Calculated properties

When Ti6Ir2In (space group C2/m) is calculated with DFT (r2SCAN), the reflectivity at 450 nm is 52 %, the reflectivity at 550 nm is 56 %, the reflectivity at 633 nm is 57 % and the reflectivity at 650 nm is 57 %.
We ran DFT (r2SCAN) on Cr4InAlC2 (space group P-6m2) and found that its unscreened free-carrier plasma energy ħω_p is 2.32 eV, its smallest eigenvalue of the unscreened plasma frequency tensor is 1.00 eV, its energy of the lowest plasmon mode is 13.03 eV, its solar energy absorption of an opaque layer is 47 %, its daylight transmittance of a 10 nm film is 23 % and its bandwidth of hyperbolic dispersion is 0.00 eV.
When Ac4NiAl3O12 (space group I4/mmm) is calculated with hybrid DFT (HSE06), the theoretical VBM–CBM gap is 2.05 eV.
When RbTlCuBr6 (space group P1) is calculated with r2SCAN+rVV10, the total magnetic moment per atom is 0.00 μB per atom.
When PbInF4 (space group P-1) is calculated with r2SCAN shifted to the HSE06 gap, the energy at which direct absorption first reaches 1 per micrometre is 3.77 eV, the theoretical absorption onset energy minus bandgap is 0.06 eV, the energy at which direct absorption first reaches 10 per micrometre is 4.07 eV, the α at 589 nm (direct transitions only) is 0.00 per μm and the ideal solar cell efficiency for a 0.5 μm thick absorber with direct absorption only is 0.3 %.
We ran DFT (r2SCAN) on Mn2Ga (space group Pnma) and found that its average Bader volume of Mn is 13.3 Å^3 and its average Bader volume of Ga is 16.6 Å^3.
We ran r2SCAN+U on Rb2MoF7 (space group Pmn21) and found that its μ0M is 0.064 T.
We ran r2SCAN+rVV10 on BaAgBi (space group P-6m2) and found that its CIE L* is 75, its redness (a*) is 0.00, its b* is 12 and its chroma (C*ab) is 12.
When ErMn6Sn6 (space group P6/mmm) is calculated with DFT (r2SCAN), the average Er Bader charge is 1.51 e, the average Mn Bader charge is 0.26 e and the average Sn Bader charge is -0.51 e.
When SiTe2 (space group P2_1/c) is calculated with r2SCAN+rVV10, the in-plane electron mass is 0.60 mₑ, the conduction-band density-of-states effective mass is 0.75 mₑ, the Nc at room temperature is 1.6e+19 cm^-3, the energy offset of the second conduction band from the first is 0.16 eV, the effective mass of a hole (m*h) is 0.67 mₑ and the in-plane hole effective mass is 0.70 mₑ.
We ran DFT (r2SCAN) on Zr2Ru (space group Cmcm) and found that its ωp is 4.11 eV, its root-mean-square Fermi velocity is 4.13 ×10⁵ m/s, its figure of merit ρ0λ is 13.6 ×10⁻¹⁶ Ω m², its ħω_p,min is 3.49 eV, its largest principal plasma frequency is 4.45 eV and its ρλ along the most favorable axis is 11.3 ×10⁻¹⁶ Ω m².
We ran DFT (r2SCAN) on ScRhAgIn (space group F-43m) and found that its bulk modulus K is 126 GPa.
When Sr2(HF2)(PF6)F2 (space group P-1) is calculated with DFT (r2SCAN), the volume per atom is 13.1 Å³ per atom.
When BaSr2Ag (space group Pnma) is calculated with DFT (r2SCAN), the zz component of the Ba electric-field-gradient tensor in its principal axis system is 4.39 ×10²¹ V/m², the EFG asymmetry parameter η at the Ba site is 0.92, the magnitude of e²qQ/h at the Ba site is 25.0 MHz, the highest-frequency Ba NQR line is 14.2 MHz, the zz component of the Sr electric-field-gradient tensor in its principal axis system is 2.40 ×10²¹ V/m² and the EFG asymmetry parameter η at the Sr site is 0.80.
When Sc2Pd4GaAl (space group P-3m1) is calculated with DFT (r2SCAN), the interband part of Im ε(ω) at a photon energy of 0.5 eV is 92, the interband part of Im ε(ω) at a photon energy of 0.75 eV is 33, the interband part of Im ε(ω) at a photon energy of 1 eV is 20, the interband part of Im ε(ω) at a photon energy of 1.25 eV is 17, the interband part of Im ε(ω) at a photon energy of 1.5 eV is 11 and the interband part of Im ε(ω) at a photon energy of 2 eV is 7.2.
When Ca2Cu4AgGe3 (space group P-4m2) is calculated with DFT (r2SCAN), the nearest-neighbour Cu–Ge distance is 2.36 Å, the nearest-neighbour Cu–Ag distance is 2.51 Å and the nearest-neighbour Ca–Ge distance is 3.16 Å.
When C32H32ClN4O4Ru2 (space group I-4) is calculated with hybrid DFT (HSE06), the theoretical lowest direct bandgap is 2.30 eV.
We ran DFT (r2SCAN) on Ag2In2Ga (space group C2/m) (remark: elastically unstable) and found that its ρ is 8.03 g/cm^3.
We ran r2SCAN+U on AlTiV2O6 (space group R3) and found that its conduction-band density-of-states effective mass is 9.6 mₑ, its Nc at room temperature is 7.4e+20 cm^-3, its CB1–CB2 separation within the CBM spin channel is 0.39 eV, its effective mass of a hole (m*h) is 10 mₑ, its hole density-of-states effective mass is 9.0 mₑ and its effective density of states in the valence band at room temperature is 6.7e+20 cm^-3.
We ran DFT (r2SCAN) on MgRh4Ga3 (space group R-3m) and found that its ε1 at 633 nm is 2.7 and its imaginary permittivity ε″ at 633 nm is 18.
We ran r2SCAN+rVV10 on Al(NH3)2I3 (space group C2/m) and found that its effective electron mass along a* is 0.29 mₑ, its b-axis electron effective mass is 0.42 mₑ and its effective electron mass in the c direction is 0.88 mₑ.
We ran DFT (r2SCAN) on ZrIrB4 (space group Pbam) and found that its Fermi-level density of states g(EF) in the presence of SOC is 0.30 per eV per atom and its E_coh with spin-orbit coupling is 6.67 eV per atom.
When La2Pd5Zn12 (space group R-3m) is calculated with DFT (r2SCAN), the zz component of the La electric-field-gradient tensor in its principal axis system is 0.43 ×10²¹ V/m², the EFG asymmetry parameter η at the La site is 0.00, the magnitude of e²qQ/h at the La site is 2.15 MHz and the highest-frequency La NQR line is 0.460 MHz.
We ran DFT (r2SCAN) on CuP2O6 (space group C2/c) and found that its nearest-neighbour P–O distance is 1.48 Å and its nearest-neighbour Cu–O distance is 1.92 Å.
We ran DFT (r2SCAN) on Zn9GaAl2 (space group P4/mmm) and found that its volume per atom is 14.9 Å³ per atom.
When TiZn13 (space group C2/m) is calculated with DFT (r2SCAN), the Ti-3d N(EF) per eV per Ti atom is 1.49 and the Zn-3d N(EF) per eV per Zn atom is 0.009.
We ran r2SCAN+U on Tl2ZnFeF6 (space group Immm) and found that its number of electrons in occupied 3d states per Fe atom is 6.1, its band center ε_3d − E_VBM of occupied Fe states is -3.33 eV, its number of electrons in occupied 2p states per F atom is 5.7 and its band center ε_2p − E_VBM of occupied F states is -4.78 eV.
We ran DFT (r2SCAN) on La3RuPd (space group P-1) and found that its worst-axis ρ0λ is 30.6 ×10⁻¹⁶ Ω m².
We ran hybrid DFT (HSE06) on BiScO3 (space group R-3) and found that its theoretical lowest direct bandgap is 3.42 eV, its bandgap calculated with spin–orbit coupling (SOC) is 3.13 eV and its theoretical spin-orbit-corrected direct band-gap energy is 3.13 eV.
We ran r2SCAN+U on Fe2Mo3O12 (space group Pbcn) and found that its zz component of the Fe electric-field-gradient tensor in its principal axis system is 0.50 ×10²¹ V/m² and its EFG asymmetry parameter η at the Fe site is 0.29.
We ran r2SCAN+rVV10 on CaICl2 (space group P-1) and found that its number of electrons in occupied 5p states per I atom is 5.0, its band center ε_5p − E_VBM of occupied I states is -1.84 eV, its number of electrons in occupied 3p states per Cl atom is 5.8 and its band center ε_3p − E_VBM of occupied Cl states is -3.25 eV.
When TiFeNiZn (space group F-43m) is calculated with DFT (r2SCAN), the number of electrons in occupied 3d states per Zn atom is 9.9 and the zinc 3d band centre (filled states only, Fermi level at zero) is -7.11 eV.